Q: What does Boltzmann equation in r²SCAN+U, with Zr's mass set to 47.9 give for ZrV2O4 in Cmmm (temperature: 300, mass of: Zr, mass: 47.9)?
A: The mean phonon Γ/ω at room temperature (r2SCAN+U BTE, atomic mass of one species altered) is 1.40 %, the relative coherence contribution to the lattice thermal conductivity at room temperature (BTE, r2SCAN+U, mass of one element modified) is 1.00 %, the 4ph share of the total scattering rate of heat-carrying phonons at room temperature (r2SCAN+U phonon BTE, mass substitution on one element) is 6.0 % and the mean free path Λ_50 at which the normalised cumulative κ_lat reaches 0.5 (r²SCAN+U BTE, one element's mass modified, T = 300 K) is 40.4 nm.